According to DFT-PBE, Cu2Sb (P4/nmm) has a density of 8.300 g/cm³, a mean distance to the nearest neighbour of 2.608 Å, a lattice constant a of 4.033 Å, a lattice constant c of 6.123 Å and a mean distance from the Cu site to its first shell of neighbours of 2.720 Å. As measured, Cu2Sb (P4/nmm) has a density of 8.339 g/cm³ and a = 3.99, c = 6.09 Å (Cu2Sb type).
According to MACE-MPA-0 (machine-learned potential), SnSi₂O₆ (#5) (under uniaxial strain of -2% in the [001] direction) has a volume of 14.8 Å³/atom.
At the DFT (LDA) level, Mg₂HgIn₂Ga (#6) shows a volume of 20.8 Å³/atom.
According to revPBE, TiMoN (#109) has a computed band gap of 0.00 eV.